1. CaF2 (Fm-3m), fluorite-type structure, in shear on (001) along [110], other stresses relaxed: RPBE (remark: not checked against measurements; in r2SCAN an instability sets in before the peak) shear strain (engineering) at peak stress 19.6 %
2. clean, 2×1-reconstructed (001) face of silicon, band of the scissor of BH2 bonded to two Ge (one mode per cell) at the reacting site after the step BH3(g) → BH2* + H* (at the two atoms of one dimer (bare Ge and bare Ge)), 2.4 nm² per periodic cell: rev-vdW-DF2 (remark: the product may have lower forms) vibrational frequency in the harmonic approximation 1049 cm⁻¹
3. 4H-silicon carbide, F_{C}–P_{Si} complex, lowest-energy configuration for each charge state: r2SCAN (remark: not checked against measurements) Ω_rel for q = +1 with E_F at the valence-band maximum 5.9 Å3, ΔV_rel (q = +1, E_F = E_C) 6.3 Å3, slope of defect formation energy vs. (001) biaxial tensile strain, charge state +1, Fermi level at VBM -217 meV/%, strain derivative of the defect formation energy for uniaxial stress along [100] (tensile strain positive), charge state +1, E_F at the VBM, minimum over defect orientations -116 meV/%, maximum strain derivative of the defect formation energy over orientations, uniaxial tension along [100], charge state +1, Fermi level at the VBM -67 meV/%
4. non-crystalline RuO2 skin on Ru(0001) carrying 3.8 OH groups per nm² (native oxide of ruthenium, modelled), reaction Ru(tmm)(CO)3 → Ru(tmm)(CO)2* + CO (Ru(tmm)(CO)3 = tricarbonyl(trimethylenemethane)ruthenium) at a full inhibitor layer of aniline (bound by aniline + OH* → C6H6N* + H2O; 3.8 per nm²), 1.57 nm² surface unit cell, gas-phase pressure of 10 Pa: transition-state theory on optB88-vdW//r2SCAN+rVV10 (remark: not checked against measurements; from a constrained structure, not a true saddle; its electronic state is in doubt; one patch of a glass that a learned potential made; the final products' energy is unknown; with estimated vibrations) log10 of the site-normalised net rate (s⁻¹) at 150 °C, parallel reactions not considered -42.1, log10 of the site-normalised net rate (s⁻¹) at 250 °C, parallel reactions not considered -34.3, log10 of the site-normalised net rate (s⁻¹) at 350 °C, parallel reactions not considered -28.9
5. dissociation of SiCl2OCH(CH2N(CH3)2)(CH3)* into SiClOCH(CH2N(CH3)2)(CH3)* and Cl* on Ni-terminated δ-Ni2Si(100) (cell axes b < a < c): optB88-vdW//rev-vdW-DF2 (remark: not checked against measurements) Δ_rE for separately adsorbed species -0.15 eV
6. the gas-phase reaction InI → In + I: r2SCAN-D4//PBE0-D3(BJ) (remark: not checked against measurements; spin-orbit coupling is treated only roughly) ΔH_diss(298 K) of the bond 311.1 kJ mol⁻¹
7. amorphous In-Ga oxide (In:Ga = 2:1), O atom (neighbours In at 2.10 Å (which has 5 O), In at 2.12 Å (3 O), In at 2.21 Å (5 O), In at 2.37 Å (5 O); 4.89 Å from the defect) at an O vacancy holding one H (charge 0; as H on metal; the missing O was bonded to 2 In and 1 Ga; nearest metals Ga at 1.9 Å, In at 2.2 Å, In at 2.3 Å, In at 3.4 Å and In at 3.5 Å): r2SCAN (remark: a learned potential made the glass; this form is never the stable one in HSE06) s-like net spin within the atom's PAW radius 0.008 electrons, α minus β p-electron population in the atom's PAW sphere 0.073 electrons
8. alpha-quartz silica, substitutional vanadium on the silicon site, charge 0, spin 1/2, about C2 symmetry, nucleus: V with 4 O at 1.76 to 1.77 Å, part of the defect and with the most spin: r2SCAN on HSE06 geometries (remark: not checked against measurements) ⁵¹V quadrupolar coupling constant 6.19 MHz
9. magnesium–palladium neutral-atom pair in isolation, lowest electronic state found, relative to the separated-atom limit: scalar-relativistic Hartree-Fock (remark: not checked against measurements) two-body interaction energy at 0.2 Å separation 10071.1 eV, two-body interaction energy at 0.25 Å separation 6178.4 eV, two-body interaction energy at 0.3 Å separation 4050.6 eV, two-body interaction energy at 0.35 Å separation 2814.5 eV, two-body interaction energy at 0.4 Å separation 2024.0 eV, two-body interaction energy at 0.45 Å separation 1459.6 eV
10. ferroelectric orthorhombic hafnium oxide, N_{O} defect, lowest-energy configuration for each charge state: HSE06 (remark: not checked against measurements) Ω_rel for q = +1 with E_F at the valence-band maximum 4.7 Å3, ΔV_rel (q = +1, E_F = E_C) 6.2 Å3, slope of defect formation energy vs. (001) biaxial tensile strain, charge state +1, Fermi level at VBM -49 meV/%, strain coefficient of the formation energy for uniaxial stress along [100], tension positive, charge state q = +1, E_F = VBM 20 meV/%
11. gaseous In(CH2tBu)Cl2, name: dichloro(neopentyl)indium: ωB97X-D3(BJ) Hirshfeld charge of the indium atom 0.60 e, Hirshfeld charge on the neopentyl ligand -0.04 e, Hirshfeld atomic charge of each Cl -0.27 e
12. AlF2I(ads) → AlF2(ads) + I(ads) on NiAl(110) with mixed Al/Ni termination: r2SCAN+rVV10//rev-vdW-DF2 (remark: the same calculation in rev-vdW-DF2 missed its lab check; a bond is so stretched that an adsorbate may be little more than its pieces) reaction barrier measured from the adsorbed reactant 0.23 eV
13. Si–Cl cleavage through HF-assisted water attack on SiCl(OH)2-Cl in aqueous solution, 3 extra explicit H2O, [etchant] = 1 M, associative pathway: PBE0-D3(BJ)/SMD//B3LYP-D4 (remark: this method missed its lab check) free energy of the pre-reaction complex with respect to the isolated reactants at 25 °C 9.2 kJ mol⁻¹, Gibbs free energy of the first transition state (Si-O bond formation) relative to the separated reactants at 25 °C 50.5 kJ mol⁻¹, free energy ΔG of the reaction intermediate referenced to infinitely separated reactants (adduct, 25 °C) 28.5 kJ mol⁻¹, Gibbs free energy of TS2 (Si–Cl bond cleavage with 3 H transfers) relative to the separated reactants at 25 °C 35.8 kJ mol⁻¹, ΔG(separated reactants → product complex) at 25 °C -19.9 kJ mol⁻¹
14. gaseous Ta(NtBu)(NMe2)3, name: (tert-butylimido)tris(dimethylamido)tantalum: r2SCAN-D4//ωB97X-D3(BJ) (remark: not checked against measurements; the ion is at best metastable) electron affinity (adiabatic) -0.34 eV, anion VDE 0.63 eV
15. K (potassium) (Cmcm), r²SCAN geometry, a < b < c setting: PBEsol + Boltzmann transport with a constant mean free path (remark: the same calculation in r2SCAN missed its lab check; in the main functional it relaxed into a higher symmetry) apparent carrier concentration from the magnitude of the mean Hall coefficient at 295 K 1.29 ×10²² cm⁻³, Hall mobility at 295 K divided by the mean free path in nm 2.10 cm² V⁻¹ s⁻¹
16. ZnO (P63mc), O vacancy at the I1 stacking fault on (0001), charge 0: HSE06 on r2SCAN geometries (remark: not checked against measurements) segregation energy at the site closest to the fault plane (negative = bound) -0.005 eV
17. amorphous Al2O3 surface bearing 7.2 OH groups per nm², reaction SiH3Cl → SiH3* + Cl*, 1.11 nm² surface unit cell, gas-phase pressure of 10 Pa: transition-state theory on r2SCAN+rVV10 (remark: this method missed its lab check on sticking probabilities; a lower path may exist; includes a surface proton's move; one patch of a glass that a learned potential made; the slab has a lower form; with estimated vibrations) log10 of the pre-exponential factor for the reaction from the adsorbed state in s⁻¹ at 250 °C 12.5, log10 of the rate constant from the adsorbed state in s⁻¹ at 250 °C 0.6
18. amorphous InGaZnO4, Ga atom (bonded to 4 O at 1.81 to 1.86 Å), non-defective cell, melt-quench realization 7: LAK on r2SCAN geometries (remark: such values missed their lab check; a learned potential made the glass) ⁷¹Ga C_Q -12.5 MHz
19. fluorine incorporated in place of oxygen in an amorphous Ga-Zn-O network (Ga-to-Zn ratio of 2 to 1), at the position of a host O atom formerly bound to Ga (1.84 Å), Ga (1.86 Å) and Ga (1.87 Å): HSE06 (relaxed in HSE06) (remark: a learned potential made the glass; not checked against measurements; one site in one model; the ion has left its site, so it's more like an interstitial near a neutral vacancy) (1+/1-) transition level below the conduction band -0.03 eV
20. one Zr atom on defect-free freestanding single-layer 1T-SnS2, at the saddle point for penetration through the sheet: r2SCAN+rVV10 perpendicular distance from the mid-plane of the sheet 1.15 Å, atoms-in-molecules (AIM) charge on Zr 1.89 e, Zr magnetic moment (Hirshfeld) 0.00 μ_B, net spin moment 0 μ_B, d_min(Zr–S) 2.43 Å, d_min(Zr–Sn) 2.82 Å
21. P in place of one Pt atom in the top plane of the Pt(111) surface, P relaxes off the site: RPBE on rescaled rev-vdW-DF2 geometries (remark: the same calculation in rev-vdW-DF2 missed its lab check on pure metals) formation energy of substitutional P at the Pt site relative to PH3(g) − 3/2 H2(g) and Pt(s) -0.59 eV, E_seg (vs. equivalent site 4.6 Å deep, negative when this site is preferred) -0.54 eV
22. cuprite (cuprous oxide), Co_{Cu} defect: DD-RSH-CAM (remark: this charge state isn't settled) nearest-neighbour Co–O distance, charge state +2 1.86 Å, displacement of Co from the lattice site in charge state +2 0.02 Å, nearest-neighbour Co–O distance, charge state +1 1.86 Å, displacement of Co from the lattice site in charge state +1 0.00 Å, nearest-neighbour Co–O distance, charge state 0 1.86 Å, displacement of Co from the lattice site in charge state 0 0.00 Å
23. substitutional Hf on the Zr site in freestanding 1T-ZrSe2 monolayer: r2SCAN+rVV10 + SOC (remark: such values missed their lab check) (2+/0) transition level above the valence band -0.88 eV, (2+/0) transition level below the conduction band 1.56 eV, (+2/0) transition level referenced to vacuum -6.71 eV
24. amorphous In-Zn oxide (In:Zn = 1:3), O atom (bonded to 1 In and 3 Zn; 2.59 Å from the defect) at an O vacancy holding one H (charge -1; as H on metal; the missing O was bonded to 3 In and 1 Zn; nearest metals In at 1.7 Å, Zn at 2.0 Å, Zn at 2.2 Å, Zn at 2.7 Å and Zn at 3.0 Å): HSE06 on r2SCAN geometries (remark: such values missed their lab check; a learned potential made the glass; it may ionize in a larger cell; metals trap two of the electrons, and in HSE06 such forms are almost never as stable as charge +1) electric quadrupole coupling constant C_Q of the O-17 nucleus 3.65 MHz